Calculated properties

When Ca4Cu3Zn intermetallic (Pmm2) is calculated with SevenNet-0 (machine-learned potential), the lowest ω_opt(Γ) (< 0 if imaginary) is 51.38 cm⁻¹.

We ran r²SCAN+D3(BJ)-ATM on C8H26Al2N4 (P-1) (+1% biaxial strain in the (001) plane) and found that its mean atomic volume is 8 Å^3/atom.

We ran r²SCAN on Zr5MoSi4 (zirconium molybdenum silicide) (P4/m) and found that its E_form is -0.9 eV atom⁻¹.

When Ti4VGa3 intermetallic (I4/mmm) is calculated with HSE06, the E_form is -0.4 eV atom⁻¹.

We ran rev-vdW-DF2 on C34H42N6NiS4 (P-1) (under 1.5 GPa pressure) (remark: doubtful: the cell isn't fully relaxed) and found that its theoretical energy gap is 0.5 eV.

We ran HSE06 on Cs3Na3P2 (cesium sodium phosphide) (P3m1) and found that its theoretical energy gap is 0.2 eV.

We ran HSE06 on BaCa4Te3Se2 (Cm) (-1.2% (010) biaxial strain) and found that its first-shell Se bond distance (max.) is 3.209 angstrom and its (010) out-of-plane strain is 0.827 %.

We ran HSE06+D3 on C3H5AuFN (P21/m) and found that its mean atomic volume is 11 Å^3/atom.

We ran HSE06 on BaZn2As2 (barium zinc arsenide) (P-3m1) and found that its onset of the high-absorption region (α ≥ 10/μm) is 1.905 eV, its R(589 nm) is 40.80 %, its refractive index at 589 nm is 4.298, its optical extinction coefficient at a wavelength of 589 nm is 0.986, its refractive index at 193 nm is 1.366 and its optical extinction coefficient at a wavelength of 193 nm is 2.405.

Experimentally, Cu2HgSnSe4 (tetragonal, I-42m) has a band gap of 0.17 eV. We ran r²SCAN+rVV10 on kesterite Cu2HgSnSe4 and found that its theoretical energy gap is 0.0 eV.

When Si2CGe (Cmm2) (uniaxially strained by +3% along [001], zero transverse strain) is calculated with MACE-MPA-0 (machine-learned potential), the strain energy Es is 5.380 meV per atom and the uniaxial stress (tension positive) is 3.616 GPa.

We ran vdW-DF-C09 on LaSbS (P4/nmm) (remark: doubtful: it includes the strain energy of another functional's geometry) and found that its E_form is -1.8 eV atom⁻¹.